Calculated properties

Calculations on the neutral platinum vacancy in Ti3Pt2PdZnIn2 (space group Amm2) (simulation box of 27 atoms) with HSE06 yield a density of states N(E) averaged over approximately EF ± 0.4 eV of 0.540 states/eV per atom.

Calculations on Pd2O3 (space group Cmmm) with PBEsol yield a density of states N(E) averaged over approximately EF ± 0.4 eV of 0.353 states/eV per atom.